At the r2SCAN+rVV10 level, Rb2CaH4 (space group I4/mmm) shows an average electron effective mass of 0.77 m_e.
At the DFT (LDA) level, Sr4SiGeO8 (space group Cmmm) shows an average electron effective mass of 0.42 m_e.
At the DFT-PBEsol level, MgAgCl3 (space group R-3) shows an average electron effective mass of 0.32 m_e.
According to hybrid DFT (HSE06), Ta4Pt4AlIn3 (space group P-43m) has an average electron effective mass of 0.77 m_e.
According to DFT (r2SCAN), a sheet of MnC2O6 (space group R-3) (4 layers) (remark: doubtful: the result may have an error that comes from the set-up or the analysis) has an average electron effective mass of 5.48 m_e.
According to r2SCAN-L, AgBO2 (space group C2/c) has an average electron effective mass of 0.66 m_e.
According to MS0, wurtz-stannite Ag2HgGeS4 (space group Pmn2_1) has an average electron effective mass of 0.12 m_e.
At the hybrid DFT (HSE06) level, CaZrAs2O8 (space group C2/m) shows an average electron effective mass of 0.85 m_e.
According to r2SCAN+SOC, RbMgAgTe2 (space group I-4m2) has an average electron effective mass of 0.19 m_e.
At the r2SCAN+rVV10 level, Mg2Cd3Se3Te2 (space group R3m) shows an average electron effective mass of 0.13 m_e.
At the r2SCAN+D3(BJ) level, a nanosheet of rhombohedral As2Te3 (1 layer) shows an average electron effective mass of 0.08 m_e.
According to r2SCAN+D3(BJ), KRbCd2F6 (space group Fm-3m) has an average electron effective mass of 0.46 m_e.
At the DFT (LDA) level, BaMgBiH (space group P3m1) shows an average electron effective mass of 0.25 m_e.
According to DFT (r2SCAN), RbKSb2S4 (space group C2) has an average electron effective mass of 0.54 m_e.
At the sX-LDA level, KSnH (space group P21/m) shows an average electron effective mass of 0.13 m_e.
At the DFT (r2SCAN) level, Sr4BiBr5 (space group C2/m) shows an average electron effective mass of 0.37 m_e.